First-principles data

Compound	Space group	Functional	Enthalpy of formation [eV per atom]
Nb6Ru5Cu	Immm	DFT-r2SCAN	-0.17
Ba8PdAgAu2	P2/m	DFT-r2SCAN	-0.43
VNaK2Br6	#225	r2SCAN+U+rVV10	-1.54
Cs6AtBr5	#12	r2SCAN+rVV10	-1.94